DFT results

| compound | space group | case | method | result |
|---|---|---|---|---|
| Y4C3 | I-43d | free carriers (electrons) | HSE06 + SOC | Seebeck coefficient at 300 K (doping 1e+18 per cm³) -452 μV/K; Seebeck coefficient at 300 K (doping 1e+19 per cm³) -258 μV/K; Seebeck coefficient at 300 K (doping 1e+20 per cm³) -99 μV/K; Seebeck coefficient at 300 K (doping 1e+21 per cm³) -30 μV/K |
| Cu3VTe3S | R3m | - | HSE06 + SOC | undoped carriers of each sign (600 K) 7.9e+15 per cm³; undoped carriers of each sign (900 K) 4.1e+17 per cm³ |